Calculated properties

compound	case	functional	remark	thermochemical threshold energy at 0 K [eV]
gas-phase dissociative electron attachment e⁻ + ZnCl(NEtMe) → ZnCl + NEtMe⁻	-	B2GP-PLYP-D3(BJ)//ωB97X-D3(BJ)	not checked against measurements	2.34
the gas-phase dissociative electron attachment e⁻ + RhO2 → RhO⁻ + O	-	CCSD(T)//ωB97X-D3(BJ)	not checked against measurements; some of this molecule's thresholds have a large triples correction; spin-contaminated	3.13
the gas-phase dissociative ionization e⁻ + WHF4 → WF4⁺ + H + 2 e⁻	-	B2GP-PLYP-D3(BJ)//ωB97X-D3(BJ)	not checked against measurements	11.22
gas-phase ion-pair formation e⁻ + SnMe2(SiH3) → SnMe2⁺ + SiH3⁻ + e⁻	-	CCSD(T)//ωB97X-D3(BJ)	not checked against measurements	7.99
ionizing electron–IrCl(CO) collision in the gas phase that yields the IrCl cation, a neutral CO fragment and 2 free electrons	-	ωB97M-V//ωB97X-D3(BJ)	not checked against measurements	11.40
gas-phase dissociative electron attachment e⁻ + GeMe(OMe) → Ge(OMe)⁻ + CH3	-	ωB97M-V//ωB97X-D3(BJ)	not checked against measurements	2.19
dissociative electron attachment to gas-phase CoF₂(OH) yielding CoF(OH)⁻ + F	-	CCSD(T)//ωB97X-D3(BJ)	not checked against measurements; spin-contaminated	1.67
dipolar dissociation (DD) channel e⁻ + SiBr₂I₂ → I⁻ + [SiBr₂I]⁺ + e⁻ (gas phase)	-	PBE0-D3(BJ)//ωB97X-D3(BJ)	not checked against measurements	7.44
gas-phase dissociative ionization e⁻ + BEtCl2 → BEtCl⁺ + Cl + 2 e⁻	-	r2SCAN-D4//ωB97X-D3(BJ)	not checked against measurements	11.78
gas-phase dissociative electron attachment e⁻ + CNMe → CN + CH3⁻	parent molecule: methyl isocyanide	r2SCAN-D4//ωB97X-D3(BJ)	not checked against measurements	4.14
gas-phase ion-pair formation e⁻ + SnH3(SMe) → SnH3⁺ + SMe⁻ + e⁻	-	B2GP-PLYP-D3(BJ)//ωB97X-D3(BJ)	not checked against measurements	8.75
dissociative electron attachment to gas-phase MnF₂ yielding F⁻ and MnF	-	r2SCAN-D4//ωB97X-D3(BJ)	not checked against measurements	2.26
gas-phase dissociative ionization e⁻ + GaH2(SMe) → GaH(SMe) + H⁺ + 2 e⁻	-	ωB97M-V//ωB97X-D3(BJ)	not checked against measurements	16.82
gas-phase ion-pair formation e⁻ + BCl2(OiPr) → BCl(OiPr)⁺ + Cl⁻ + e⁻	-	r2SCAN-D4//ωB97X-D3(BJ)	not checked against measurements	7.84
NbF₅⁻ + NbF₅ product channel of electron attachment to [NbF₅]2 in the gas phase	-	B2GP-PLYP-D3(BJ)//ωB97X-D3(BJ)	not checked against measurements	-0.77
dissociative electron attachment to gas-phase TeHI yielding TeI⁻ + H	-	ωB97M-V//ωB97X-D3(BJ)	not checked against measurements	0.14
gas-phase dissociative electron attachment e⁻ + Ta(NtBu)(OH)2 → Ta(OH)2 + NtBu⁻	-	B2GP-PLYP-D3(BJ)//ωB97X-D3(BJ)	not checked against measurements; a ground state's spin is unsure; spin-contaminated	5.77
gas-phase dissociative electron attachment e⁻ + ZnCl(StBu) → Zn(StBu)⁻ + Cl	-	ωB97M-V//ωB97X-D3(BJ)	not checked against measurements	2.84
reaction C₇F₈(g) + e⁻ → C₆F₅(g) + CF₃⁻(g)	parent molecule: octafluorotoluene	r2SCAN-D4//ωB97X-D3(BJ)	not checked against measurements	2.78
gas-phase dissociative ionization e⁻ + Al(OiPr)3 → Al(OiPr)2 + OiPr⁺ (rearranged) + 2 e⁻	-	PBE0-D3(BJ)//ωB97X-D3(BJ)	not checked against measurements	10.38
dissociative electron attachment to gas-phase ReO₃(OH) yielding ReO₂(OH)⁻ + O	-	PBE0-D3(BJ)//ωB97X-D3(BJ)	not checked against measurements	4.07
gas-phase dissociative electron attachment e⁻ + TaF5(SMe2) → TaF5⁻ + Me2S	-	PBE0-D3(BJ)//ωB97X-D3(BJ)	not checked against measurements	-0.14
gas-phase electron-impact dissociative ionization SiFClI₂ + e⁻ → I⁺ + SiFClI + 2e⁻	-	ωB97M-V//ωB97X-D3(BJ)	not checked against measurements	13.39
ionizing electron–NbF₅(CO) collision in the gas phase that yields the NbF₅ cation, a neutral CO fragment and 2 free electrons	-	PBE0-D3(BJ)//ωB97X-D3(BJ)	not checked against measurements	13.46